DFT results

Calculations on Ba5Bi2OSe (No. 123) (constrained to the Ba5Bi2OTe lattice) with DFT (PBEsol) yield a bulk modulus K of 31 GPa.
With HSE06+D3(BJ), we obtain for SiF2O3S2 (P3121) a computed direct gap E_g,dir of 3.643 eV.
Calculations on Ca3Mg2Ge4 (No. 12) with WC yield a density of states N(E) averaged over approximately E_F ± 0.2 eV of 0.277 states/eV per atom.
With r2SCAN+D3(BJ), we obtain for SbSe2 (No. 12) a hole effective mass (harmonic mean over directions) of 0.250 m_e.